DFT results

r²SCAN+U+rVV10 predicts that Cu3PdSi4O12 (space group Pmma) has a density ρ of 4.33 g/cc and an energy above the lowest-energy combination of other phases of 87 meV atom⁻¹.

r²SCAN+rVV10 gives Cl6K4Mg (space group R-3c, #167) a density ρ of 2.19 g/cc, an energy above the lowest-energy combination of other phases of -6 meV atom⁻¹ and a cohesive energy (E_coh) of 3.51 eV atom⁻¹.

r2SCAN meta-GGA predicts that Sc4GaS2 (space group Cmcm) has a density ρ of 3.80 g/cc, an energy above the lowest-energy combination of other phases of 3 meV atom⁻¹, a cohesive energy (E_coh) of 5.00 eV atom⁻¹ and a D(EF) of 0.63 per eV per atom.

r2SCAN meta-GGA gives Li3LuN2 (space group Ia-3, #206) a density ρ of 5.52 g/cc, an energy above the lowest-energy combination of other phases of -17 meV atom⁻¹ and a cohesive energy (E_coh) of 4.11 eV atom⁻¹.

r²SCAN+rVV10 predicts that CdHgTe4Zn2 (space group I-4, #82) has a density ρ of 6.34 g/cc, an energy above the lowest-energy combination of other phases of 4 meV atom⁻¹ and a cohesive energy (E_coh) of 2.35 eV atom⁻¹.

r2SCAN meta-GGA gives Co15IrPt56 (space group P-31m, #162) a density ρ of 18.93 g/cc, an energy above the lowest-energy combination of other phases of 4 meV atom⁻¹, a cohesive energy (E_coh) of 5.61 eV atom⁻¹ and a D(EF) of 0.86 per eV per atom.

r2SCAN meta-GGA gives V4Mn5Co (space group P4/m) a density ρ of 6.92 g/cc, an energy above the lowest-energy combination of other phases of 11 meV atom⁻¹, a cohesive energy (E_coh) of 4.17 eV atom⁻¹ and a D(EF) of 0.52 per eV per atom.

r2SCAN meta-GGA predicts that B2Ba3N4 (space group Pm-3m, #221) has a density ρ of 4.67 g/cc, an energy above the lowest-energy combination of other phases of 16 meV atom⁻¹ and a cohesive energy (E_coh) of 5.39 eV atom⁻¹.

r²SCAN+U predicts that Mn5Sc3Ti4O16 (space group P1) has a density ρ of 4.27 g/cc and an energy above the lowest-energy combination of other phases of 26 meV atom⁻¹.

r²SCAN+rVV10 predicts that In3KZr4 (space group P-4m2, #115) has a density ρ of 5.46 g/cc, an energy above the lowest-energy combination of other phases of 150 meV atom⁻¹, a cohesive energy (E_coh) of 4.31 eV atom⁻¹ and a D(EF) of 0.89 per eV per atom.

r²SCAN+rVV10 gives Bi4ITe (space group P-3m1, #164) a density ρ of 8.10 g/cc, an energy above the lowest-energy combination of other phases of 20 meV atom⁻¹, a cohesive energy (E_coh) of 2.54 eV atom⁻¹ and a D(EF) of 0.08 per eV per atom.

r2SCAN meta-GGA gives AlGaNi2 (space group P-6m2, #187) a density ρ of 6.44 g/cc, an energy above the lowest-energy combination of other phases of 81 meV atom⁻¹, a cohesive energy (E_coh) of 4.39 eV atom⁻¹ and a D(EF) of 0.36 per eV per atom.